Calculated properties

## α-SiZr (110) surface (No. 62), 6.6 Å thin film
r²SCAN results
E_vac − E_F: 3.93 eV

## D022 Ni3V
r²SCAN results
unit-cell edge length a: 3.492 Å
lattice parameter c: 7.138 Å
theoretical density: 8.662 g/cm^3
mean nearest-neighbor separation: 2.469 Å
average distance from Ni to its 12 nearest neighbors: 2.487 Å
measured: a = 3.55 Å (TiAl3 type (DO22))